At the r2SCAN level, interstitial Ir in amorphous Y2Si2O7 (net charge 0, mean of per-cell minimum-energy sites) (remark: this method missed its lab check; a learned potential made the glass) shows a minimum interatomic distance to Ir of 2.00 angstrom.